Computed values

We ran GGA-PBEsol on Y₂SnS₄ (C2/m) (remark: doubtful) and found that its CBM effective mass is 0.67 m0.
We ran r2SCAN meta-GGA on Ni₃O₈ (R3̄) (remark: not the ground state; without LO-TO splitting) and found that its highest phonon wavenumber at q = 0 (without LO–TO splitting) is 934 1/cm.
We ran r2SCAN meta-GGA on TaNi₆In (P4/mmm) and found that its mean atomic volume is 12 Å^3/atom.
We ran DFT-LDA on CdV₄GaC₂ (P6̄m2) and found that its calculated energy gap is 0.0 eV.